Simulation summary

crystal & symmetry & method & remark & ΔH_mix relative to Ba2Ni2As2N (C2/m) and Ba2Mn2As2N (C2/m) [meV/atom] \\
\hline
Ba4MnNi3As4N2 & P1 & DFT-PBEsol & doubtful: the cell and its end members may not have kept one structure & -30.12 \\